First-principles data

Within r2SCAN+rVV10, non-crystalline hafnium silicon lutetium aluminum oxide (Si/(Hf+Si+Lu+Al) = 0.23, Lu/(Hf+Si+Lu+Al) = 0.16, Al/(Hf+Si+Lu+Al) = 0.11) (remark: a learned potential made the glass) is found to have a high-frequency relative permittivity (ε∞) of 3.49 and a static permittivity εs of 12.8. Within r2SCAN+rVV10, amorphous Sb41Se59 (remark: a learned potential made the glass) is found to have a high-frequency relative permittivity (ε∞) of 10.4 and a static permittivity εs of 31.2. Within r2SCAN+rVV10, (La2O3)0.235(TiO2)0.407(HfO2)0.358 glass (remark: a learned potential made the glass) is found to have a high-frequency relative permittivity (ε∞) of 4.48 and a static permittivity εs of 24.1. Si0.57Al0.23B0.12Ba0.08O0.732N0.675 glass was studied in r2SCAN+rVV10 (remark: a learned potential made the glass), where its high-frequency relative permittivity (ε∞) equals 3.14 and its static permittivity εs equals 7.75. Within r2SCAN+rVV10, amorphous Si84Sr16 oxide (remark: a learned potential made the glass) is found to have a high-frequency relative permittivity (ε∞) of 2.34 and a static permittivity εs of 5.53. Within r2SCAN+rVV10, amorphous Ti74Ba26 oxide (remark: a learned potential made the glass) is found to have a high-frequency relative permittivity (ε∞) of 4.49 and a static permittivity εs of 22.9. In17Ge22Te61 glass was studied in r2SCAN+rVV10 (remark: a learned potential made the glass), where its high-frequency relative permittivity (ε∞) equals 16.1 and its static permittivity εs equals 34.2. 80TeO2-20WO3 glass (mol%) was studied in r2SCAN+rVV10 (remark: a learned potential made the glass), where its high-frequency relative permittivity (ε∞) equals 4.56 and its static permittivity εs equals 26.2. Within r2SCAN+rVV10, (Bi2O3)0.27(Ta2O5)0.081(TeO2)0.649 glass (remark: a learned potential made the glass) is found to have a high-frequency relative permittivity (ε∞) of 4.85 and a static permittivity εs of 29.0. Si0.82Al0.18O0.456N0.969 glass was studied in r2SCAN+rVV10 (remark: a learned potential made the glass), where its high-frequency relative permittivity (ε∞) equals 3.56 and its static permittivity εs equals 7.65. amorphous Si50La21B19Ge10 oxide was studied in r2SCAN+rVV10 (remark: a learned potential made the glass), where its high-frequency relative permittivity (ε∞) equals 2.74 and its static permittivity εs equals 7.79. Within r2SCAN+rVV10, Ge43Te17S40 glass (remark: a learned potential made the glass) is found to have a high-frequency relative permittivity (ε∞) of 9.23 and a static permittivity εs of 17.0. Within r2SCAN+rVV10, (In2O3)0.613(ZnO)0.387 glass (remark: a learned potential made the glass) is found to have a high-frequency relative permittivity (ε∞) of 4.54 and a static permittivity εs of 15.7. Ge20Sb22Se58 glass was studied in r2SCAN+rVV10 (remark: a learned potential made the glass), where its high-frequency relative permittivity (ε∞) equals 10.2 and its static permittivity εs equals 19.9. (SiO2)0.56(CaO)0.341(P2O5)0.099 glass was studied in r2SCAN+rVV10 (remark: a learned potential made the glass), where its high-frequency relative permittivity (ε∞) equals 2.44 and its static permittivity εs equals 6.66. Si0.6B0.32Al0.08O0.72N0.72 glass was studied in r2SCAN+rVV10 (remark: a learned potential made the glass), where its high-frequency relative permittivity (ε∞) equals 2.96 and its static permittivity εs equals 5.75. Within r2SCAN+rVV10, (ZrO2)0.947(La2O3)0.053 glass (remark: a learned potential made the glass) is found to have a high-frequency relative permittivity (ε∞) of 4.73 and a static permittivity εs of 25.2. (SiO2)0.84(TiO2)0.16 glass was studied in r2SCAN+rVV10 (remark: a learned potential made the glass), where its high-frequency relative permittivity (ε∞) equals 2.41 and its static permittivity εs equals 4.68. amorphous Hf75Si25 oxide was studied in r2SCAN+rVV10 (remark: a learned potential made the glass), where its high-frequency relative permittivity (ε∞) equals 3.77 and its static permittivity εs equals 14.3. non-crystalline HfLaZrAlON (17.6 at.% Hf, 7.6 at.% La, 6.1 at.% Zr, 4.7 at.% Al, 60.1 at.% O and 3.8 at.% N) was studied in r2SCAN+rVV10 (remark: a learned potential made the glass), where its high-frequency relative permittivity (ε∞) equals 4.27 and its static permittivity εs equals 19.7. amorphous B55Si45 oxide was studied in r2SCAN+rVV10 (remark: a learned potential made the glass; the cells have voids), where its high-frequency relative permittivity (ε∞) equals 2.10 and its static permittivity εs equals 3.50. Within r2SCAN+rVV10, (In2O3)0.471(ZnO)0.529 glass (remark: a learned potential made the glass) is found to have a high-frequency relative permittivity (ε∞) of 4.57 and a static permittivity εs of 15.4. amorphous Al87Mg13 oxide was studied in r2SCAN+rVV10 (remark: a learned potential made the glass), where its high-frequency relative permittivity (ε∞) equals 2.78 and its static permittivity εs equals 8.48. non-crystalline silicon yttrium boron oxide (Y/(Si+Y+B) = 0.31, B/(Si+Y+B) = 0.13) was studied in r2SCAN+rVV10 (remark: a learned potential made the glass), where its high-frequency relative permittivity (ε∞) equals 2.76 and its static permittivity εs equals 7.66. amorphous Si86Ca14 oxynitride with 25% N was studied in r2SCAN+rVV10 (remark: a learned potential made the glass), where its high-frequency relative permittivity (ε∞) equals 2.67 and its static permittivity εs equals 6.26. Al0.85Sc0.15O0.6N0.6 glass was studied in r2SCAN+rVV10 (remark: a learned potential made the glass), where its high-frequency relative permittivity (ε∞) equals 3.81 and its static permittivity εs equals 10.2. Within r2SCAN+rVV10, non-crystalline titanium lanthanum aluminum oxide (La/(Ti+La+Al) = 0.31, Al/(Ti+La+Al) = 0.12) (remark: a learned potential made the glass) is found to have a high-frequency relative permittivity (ε∞) of 4.63 and a static permittivity εs of 24.8. (ZrO2)0.624(La2O3)0.156(TiO2)0.22 glass was studied in r2SCAN+rVV10 (remark: a learned potential made the glass), where its high-frequency relative permittivity (ε∞) equals 4.62 and its static permittivity εs equals 25.2. Si0.55B0.45O0.71N0.71 glass was studied in r2SCAN+rVV10 (remark: a learned potential made the glass; the cells have voids), where its high-frequency relative permittivity (ε∞) equals 2.93 and its static permittivity εs equals 5.26. Within r2SCAN+rVV10, (Al2O3)0.352(B2O3)0.248(CaO)0.272(SiO2)0.128 glass (remark: a learned potential made the glass) is found to have a high-frequency relative permittivity (ε∞) of 2.55 and a static permittivity εs of 7.19. Within r2SCAN+rVV10, amorphous Ta74Ge17Ti9 oxide (remark: a learned potential made the glass) is found to have a high-frequency relative permittivity (ε∞) of 4.15 and a static permittivity εs of 18.3. Within r2SCAN+rVV10, amorphous Hf50La39Si11 oxynitride with 26% N (remark: a learned potential made the glass) is found to have a high-frequency relative permittivity (ε∞) of 4.77 and a static permittivity εs of 23.3.